Simulation summary

individual Nb atom on free-standing graphene with a pore-6 defect (six atoms of one ring removed), its 6 edge atoms each decorated with a single H was studied in r2SCAN+rVV10 (remark: this method missed its lab check; the highest hop lies on one face, not in the crossing), where its energy relative to the free atom (at the transition state for passing through) equals -0.75 eV, its energy relative to bulk Nb (at the transition state for passing through) equals 6.01 eV and its energy relative to an adatom on the pristine sheet (at the transition state for passing through) equals 0.49 eV.

C interstitial migration in Si (silicon) (path: the lowest for long-range travel, charge 0) was studied in HSE, where its migration barrier equals 0.76 eV.

the reaction BCl* → B* + Cl* on Mo(321) was studied in harmonic transition-state theory on r2SCAN+rVV10//rev-vdW-DF2 (remark: the same calculation in rev-vdW-DF2 missed its lab check on barriers), where its log10 of the forward rate constant in s⁻¹ (200 °C) equals 12.4, its log10 of the forward rate constant in s⁻¹ (300 °C) equals 12.4, its log10 of the forward rate constant in s⁻¹ (400 °C) equals 12.4 and its log10 of the backward rate constant in s⁻¹ (300 °C, per site at unit coverages) equals 4.9.

Within r2SCAN+rVV10, the clean GaAs(110) surface after uptake of 17.7 Cl atoms/nm² (1.35 nm^2 surface supercell) (remark: a rebuilt layer, which a real surface needn't reach) is found to have a mean Bader charge before the modification (lifted surface As bonded to 2 Cl of the added atoms) of -0.63 e, a mean Bader charge after the modification (lifted surface As bonded to 2 Cl of the added atoms) of 0.86 e, a mean length of the intact back bonds to Ga before the modification (lifted surface As bonded to 2 Cl of the added atoms) of 2.417 Å and a mean length of the intact back bonds to Ga after the modification (lifted surface As bonded to 2 Cl of the added atoms) of 2.488 Å.